Formula  Symmetry  Theory  Mean distance from Ta to its 7 nearest neighbours [Å]  Mean distance from Nb to its 7 nearest neighbours [Å]
TaNbPdS<sub>6</sub>  Cm  r²SCAN+D3(BJ)  2.499  2.506